Al segregated at the Σ5 (210)[001] symmetric tilt grain boundary in fcc Ir (substituting on the most open Ir site, one solute atom per 0.83 nm²) was studied in r²SCAN (remark: this method missed its lab check), where its segregation energy from a substitutional site in bulk Ir (negative if bound) equals 0.15 eV.